AgIn2AsTe2 in I-4m2 by HSE06 hybrid DFT -> wavenumber of the most intense infrared band (HSE06) 206 cm^-1, maximum IR mode intensity calculated with HSE06 324 km/mol per formula unit, HSE06 total integrated infrared absorption intensity per unit volume 4.35 km/mol per Å³, relative contribution of the most intense peak to the total infrared intensity at the HSE06 level 39 %, HSE06 maximum zone-center phonon frequency without the non-analytical term correction 208 cm^-1